Calculated properties

* isolated slab with 8 metal-atom layers built from bulk ferroelectric Pca21 Hf0.5Zr0.5O2 in the (101) orientation, polar axis c, Hf and Zr in alternate planes, at -1.5% biaxial strain, with 1 × (OH⁻ added on the positive face and H⁺ added on the negative face) per 36 Å² cell: r²SCAN+rVV10 (remark: not checked against measurements) change from the bulk in the spacing between cation layers 7 and 8 (counted from the polarization's positive face) -9.4 %
* isolated slab with 8 metal-atom layers built from bulk ferroelectric Pca21 ZrO2 in the (111) orientation, polar axis along c, 4 H2O adsorbed on each surface per 46 Å² cell: r²SCAN+rVV10 (remark: not checked against measurements) change from the bulk in the spacing between cation layers 7 and 8 (counted from the polarization's positive face) 0.1 %
* isolated slab with 8 metal-atom layers built from bulk ferroelectric Pca21 HfO2 in the (101) orientation, polar axis along c, 1 H2O adsorbed on each surface per 36 Å² cell: r²SCAN+rVV10 (remark: not checked against measurements; it may have no barrier to the lower form; only metastable) change from the bulk in the spacing between cation layers 7 and 8 (counted from the polarization's positive face) -7.0 %
* freestanding (0001)-oriented film of wurtzite AlN (P63mc, 10 cation layers thick), 2×2 cell, with 1 × (N³⁻ added on the positive face and N³⁻ taken off on the negative face) per 33 Å² cell: r²SCAN+rVV10 (remark: not checked against measurements) change from the bulk in the spacing between cation layers 7 and 8 (counted from the polarization's positive face) -0.1 %, change from the bulk in the spacing between cation layers 8 and 9 (counted from the polarization's positive face) 0.0 %, change from the bulk in the spacing between cation layers 9 and 10 (counted from the polarization's positive face) -1.0 %